Computed values

| formula | case | method | remark | shortest bond length Si-Co [Å] | longest bond length Si-Co [Å] | shortest bond length Si-Si [Å] | longest bond length Si-Si [Å] | bond length Si-Ta (to the adsorbate) [Å] |
|---|---|---|---|---|---|---|---|---|
| adsorbate-free (111) surface of CoSi₂ with Si/Co/Si as its top three atomic layers | surface Si atom (bonded to 3 Co and 3 Si, and to Ta of the adsorbate; level with the adsorbate-free surface's top heavy atom) beside intact adsorbed TaCl5, θ = 0.91 nm⁻² | r2SCAN+rVV10 | at best metastable, as a reacted form is lower | 2.23 | 2.24 | 2.58 | 2.60 | 3.17 |